{"formula": "Mo5Al2C2N", "sg": "R-3m", "xc": "r2SCAN", "density [g cm⁻³]": 7.495, "mean nearest-neighbour distance [Å]": 2.248, "cell parameter a [Å]": 2.995, "unit-cell edge length c [Å]": 48.93, "average distance from the Mo site to its first coordination shell [Å]": 2.134}